Calculated properties

Compound, Symmetry, Method, Result
ScHf₃O₂S₂, "P3m1, #156", HSE, energy of formation -1.85 eV per atom
HfRhPdZn, I-4m2, SCAN, density of states within about 0.2 eV of the Fermi level 0.280 states/eV per atom; mean Fermi velocity 7.182 10⁵ m/s